DFT results

Compound; Case; Functional; Remark; Result
Mg and Ta co-doped wurtzite AlN (33.3% and 16.7% of cation sites, respectively); stress-free, one quasi-random Al24Mg16Ta8N48 cell, single domain; r2SCAN+rVV10; not checked against measurements; "elastic constant C11 284 GPa; elastic constant C12 132 GPa; elastic constant C13 113 GPa; elastic constant C33 141 GPa; elastic constant C44 96 GPa"
polar Pca2₁ phase of ZrO2 with 6.25 cat.% La and 6.25 cat.% Nb; stress-free, one quasi-random Zr28La2Nb2O64 cell, single domain, axis 1 the long one and 3 along the polarization as counted from fluorite; HSE06; not checked against measurements; "elastic constant C11 292 GPa; elastic constant C22 379 GPa; elastic constant C33 372 GPa; elastic constant C23 127 GPa; elastic constant C13 86 GPa; elastic constant C12 113 GPa"
Pca21-phase HfO2 with V on 12.5% and vacancies on 3.12% of the cation sites, the vacancies compensating the dopant charge; stress-free, one quasi-random Hf27V4O64 cell, single domain, axis 1 the long one and 3 along the polarization as counted from fluorite; LDA; not checked against measurements; "elastic constant C11 287 GPa; elastic constant C22 348 GPa; elastic constant C33 345 GPa; elastic constant C23 122 GPa; elastic constant C13 87 GPa; elastic constant C12 119 GPa"
wurtzite GaN with Dy on 8.33% of the cation sites; stress-free, one quasi-random Ga44Dy4N48 cell, single domain; PBEsol; not checked against measurements; "elastic constant C11 305 GPa; elastic constant C12 128 GPa; elastic constant C13 104 GPa; elastic constant C33 316 GPa; elastic constant C44 81 GPa"
wurtzite-type GaN; (0001) film at +3% biaxial strain, single domain; r2SCAN; not checked against measurements; "elastic constant C11 307 GPa; elastic constant C12 87 GPa; elastic constant C13 83 GPa; elastic constant C33 340 GPa; elastic constant C44 101 GPa"
polar Pca2₁ phase of ZrO2 with 6.25 cat.% La and 6.25 cat.% Ta; stress-free, one quasi-random Zr28La2Ta2O64 cell, single domain, axis 1 the long one and 3 along the polarization as counted from fluorite; r2SCAN; not checked against measurements; "elastic constant C11 313 GPa; elastic constant C22 371 GPa; elastic constant C33 357 GPa; elastic constant C23 125 GPa; elastic constant C13 95 GPa; elastic constant C12 124 GPa"
wurtzite-type GaN with yttrium substituted on 33.3% of the cation sites; (0001) film at -1% biaxial strain, one quasi-random Ga32Y16N48 cell, single domain; LDA; not checked against measurements; "elastic constant C11 239 GPa; elastic constant C12 135 GPa; elastic constant C13 128 GPa; elastic constant C33 228 GPa; elastic constant C44 55 GPa"
wurtzite-type AlN with boron substituted on 8.33% of the cation sites; (0001) film at +1% biaxial strain, one quasi-random Al44B4N48 cell, single domain; r2SCAN; not checked against measurements; "elastic constant C11 400 GPa; elastic constant C12 126 GPa; elastic constant C13 109 GPa; elastic constant C33 367 GPa; elastic constant C44 131 GPa"
Li and Y co-doped wurtzite ZnO (4.17% and 4.17% of cation sites, respectively); stress-free, one quasi-random Zn44Li2Y2O48 cell, single domain; r2SCAN; not checked against measurements; "elastic constant C11 194 GPa; elastic constant C12 119 GPa; elastic constant C13 107 GPa; elastic constant C33 187 GPa; elastic constant C44 37 GPa"
polar Pca2₁ ZrO2 with cation-site Ta and anion-site N fractions of 6.25% and 3.12% respectively; stress-free, one quasi-random Zr30Ta2O62N2 cell, single domain, axis 1 the long one and 3 along the polarization as counted from fluorite; r2SCAN; not checked against measurements; "elastic constant C11 346 GPa; elastic constant C22 390 GPa; elastic constant C33 389 GPa; elastic constant C23 128 GPa; elastic constant C13 99 GPa; elastic constant C12 129 GPa"
Dy-substituted polar orthorhombic HfO2 with Dy on 12.5% of cation sites and 3.12% of the O sites vacant to compensate it; stress-free, one quasi-random Hf28Dy4O62 cell, single domain, axis 1 the long one and 3 along the polarization as counted from fluorite; r2SCAN; not checked against measurements; "elastic constant C11 336 GPa; elastic constant C22 381 GPa; elastic constant C33 386 GPa; elastic constant C23 131 GPa; elastic constant C13 110 GPa; elastic constant C12 141 GPa"
polar Pca2₁ Hf0.5Zr0.5O2 with cation-site Y and anion-site F fractions of 6.25% and 3.12% respectively; stress-free, one quasi-random Hf15Zr15Y2O62F2 cell, single domain, axis 1 the long one and 3 along the polarization as counted from fluorite; r2SCAN; not checked against measurements; "elastic constant C11 357 GPa; elastic constant C22 389 GPa; elastic constant C33 384 GPa; elastic constant C23 128 GPa; elastic constant C13 105 GPa; elastic constant C12 138 GPa"
wurtzite GaN with Mg on 4.17% of the cation sites and Sn on 4.17% of the cation sites; stress-free, one quasi-random Ga44Mg2Sn2N48 cell, single domain; r2SCAN+rVV10; not checked against measurements; "elastic constant C11 349 GPa; elastic constant C12 133 GPa; elastic constant C13 98 GPa; elastic constant C33 381 GPa; elastic constant C44 92 GPa"
wurtzite-type AlN with indium substituted on 16.7% of the cation sites; stress-free, one quasi-random Al40In8N48 cell, single domain; PBEsol; not checked against measurements; "elastic constant C11 340 GPa; elastic constant C12 130 GPa; elastic constant C13 104 GPa; elastic constant C33 337 GPa; elastic constant C44 95 GPa"
Pca21-phase HfO2 with Mo on 6.25% and vacancies on 3.12% of the cation sites, the vacancies compensating the dopant charge; stress-free, one quasi-random Hf29Mo2O64 cell, single domain, axis 1 the long one and 3 along the polarization as counted from fluorite; r2SCAN+rVV10; not checked against measurements; "elastic constant C11 335 GPa; elastic constant C22 366 GPa; elastic constant C33 357 GPa; elastic constant C23 116 GPa; elastic constant C13 93 GPa; elastic constant C12 126 GPa"
Zn and Si co-doped wurtzite AlN (25% and 25% of cation sites, respectively); stress-free, one quasi-random Al24Zn12Si12N48 cell, single domain; LDA; not checked against measurements; "elastic constant C11 372 GPa; elastic constant C12 141 GPa; elastic constant C13 113 GPa; elastic constant C33 395 GPa; elastic constant C44 102 GPa"
wurtzite-type Zn0.67Mg0.33O with strontium substituted on 8.33% of the cation sites; stress-free, one quasi-random Zn28Mg16Sr4O48 cell, single domain; LDA; not checked against measurements; "elastic constant C11 187 GPa; elastic constant C12 117 GPa; elastic constant C13 104 GPa; elastic constant C33 172 GPa; elastic constant C44 38 GPa"
Zn and Si co-doped wurtzite AlN (8.33% and 8.33% of cation sites, respectively); (0001) film at -3% biaxial strain, one quasi-random Al40Zn4Si4N48 cell, single domain; r2SCAN; not checked against measurements; "elastic constant C11 453 GPa; elastic constant C12 182 GPa; elastic constant C13 112 GPa; elastic constant C33 462 GPa; elastic constant C44 105 GPa"
polar Pca2₁ phase of ZrO2 with 3.12 cat.% Ge and 3.12 cat.% Ti; stress-free, one quasi-random Zr30GeTiO64 cell, single domain, axis 1 the long one and 3 along the polarization as counted from fluorite; r2SCAN+rVV10; not checked against measurements; "elastic constant C11 305 GPa; elastic constant C22 364 GPa; elastic constant C33 370 GPa; elastic constant C23 117 GPa; elastic constant C13 85 GPa; elastic constant C12 109 GPa"
Zr-doped wurtzite GaN with Zr on 6.25% of cation sites and charge-compensating vacancies on 2.08% of cation sites; stress-free, one quasi-random Ga44Zr3N48 cell, single domain; PBEsol; not checked against measurements; "elastic constant C11 310 GPa; elastic constant C12 126 GPa; elastic constant C13 95 GPa; elastic constant C33 328 GPa; elastic constant C44 81 GPa"
w-Al0.67Sc0.33N:(Zn,O) with Zn substituting 8.33% of cations and O substituting 8.33% of anions; stress-free, one quasi-random Al28Sc16Zn4N44O4 cell, single domain; PBEsol; not checked against measurements; "elastic constant C11 284 GPa; elastic constant C12 153 GPa; elastic constant C13 127 GPa; elastic constant C33 164 GPa; elastic constant C44 94 GPa"
Zn-substituted polar orthorhombic Hf0.5Zr0.5O2 with Zn on 3.12% of cation sites and 1.56% of the O sites vacant to compensate it; (111) film at 0% biaxial strain, one quasi-random Zr16Hf15ZnO63 cell, single domain, axis 1 the long one and 3 along the polarization as counted from fluorite; r2SCAN+rVV10; not checked against measurements; "elastic constant C11 364 GPa; elastic constant C22 385 GPa; elastic constant C33 384 GPa; elastic constant C23 127 GPa; elastic constant C13 110 GPa; elastic constant C12 139 GPa"
wurtzite-type ZnO with calcium substituted on 8.33% of the cation sites; (0001) film at -3% biaxial strain, one quasi-random Zn44Ca4O48 cell, single domain; r2SCAN; not checked against measurements; "elastic constant C11 199 GPa; elastic constant C12 131 GPa; elastic constant C13 122 GPa; elastic constant C33 251 GPa; elastic constant C44 28 GPa"
Ca and Ge co-doped wurtzite AlN (12.5% and 12.5% of cation sites, respectively); stress-free, one quasi-random Al36Ca6Ge6N48 cell, single domain; r2SCAN; not checked against measurements; "elastic constant C11 322 GPa; elastic constant C12 130 GPa; elastic constant C13 102 GPa; elastic constant C33 312 GPa; elastic constant C44 96 GPa"